First-principles data

When Pt replacing Ga (PtGa) in gallium nitride (μ_tot(q = -1) = 2 μB, μ_tot(q = -2) = 1 μB) is calculated with DD-r2SCAN, the transition level above valence band (-1/-2) is 3.32 eV and the transition level below conduction band (-1/-2) is 0.37 eV.